r²SCAN run on PdPtNi4B2 (Amm2), +0.8% (001) biaxial strain finished: first-shell Ni bond distance (max.) = 2.050 Å, perpendicular strain ε_⊥ along the (001) normal = -0.931 %